DFT results

The etch step (*Si)2(*SiH)Si(OH) + HCl(g) → (*Si)(*SiH)SiCl(OH) + *SiH (HCl breaking the Si-Si back bond) on Si(100)-(2×1) bearing one H and one OH per dimer, with the OH groups lined up along one side of the row (cell area 1.18 nm²) was studied in r2SCAN+rVV10, where its new silicon–chlorine bond length in the product equals 2.08 angstrom and its new silicon–hydrogen bond length in the product equals 1.49 angstrom.